DFT results

| Compound | Space group | Case | Functional | Remark | Result |
|---|---|---|---|---|---|
| theta-aluminium oxide | - | (Hf_{Al}–Si_{Al}) defect complex, ground-state structure at each charge state q | HSE06 hybrid DFT | not checked against measurements | algebraically smallest eigenvalue of P_ij, the elastic dipole tensor, in the -2 charge state with E_F at the valence-band edge (positive if the crystal expands) 13.9 eV; intermediate principal component of the defect elastic dipole in charge state -2, Fermi energy at the valence-band maximum, positive for a defect that expands the host 16.6 eV; largest principal value of the elastic dipole tensor in charge state -2 with the Fermi level at the VBM (positive for lattice expansion) 32.8 eV |
| scandium monosilicide (ScSi) | Cmcm, orthorhombic | antisite disorder, long-range order parameter S = 0.75, with 1 fully ordered and 0 fully disordered | r2SCAN on PBEsol geometries | the lattice partly rebuilt itself on relaxing; a cell changed shape, which a film might not allow; not fully relaxed | density of states at the Fermi level 0.58 states/(eV atom); ΔE per atom with respect to the ideal crystal 0.301 eV per atom |
| a-In–Ga–Zn–O with cation ratio In:Ga:Zn = 2:1:3 | - | Zn atom (bonded to 4 O at 1.92 to 2.09 Å), quenched, defect-free, sample ID 7 | r2SCAN meta-GGA | such values missed their lab check; a learned potential made the glass | nuclear quadrupole coupling constant C_Q of ⁶⁷Zn 38.0 MHz; asymmetry η_Q of the quadrupole coupling tensor 0.40 |
| InGaZnO₄ in the amorphous state | - | Ga atom (bonded to 4 O; 3.79 Å from the defect) at an O vacancy with one H 3.5 Å away (charge -1; as H on metal; the missing O was bonded to 3 In and 1 Zn; the metals nearest to the vacant site are Zn at 1.5 Å, Zn at 1.7 Å, Zn at 1.8 Å, Zn at 2.4 Å and Zn at 3.2 Å) | LAK on r2SCAN geometries | such values missed their lab check; a learned potential made the glass; metals trap two of the electrons, and in HSE06 such forms are almost never as stable as charge +1; includes a lasting rearrangement of the glass | NQCC C_Q for Ga-71 10.7 MHz |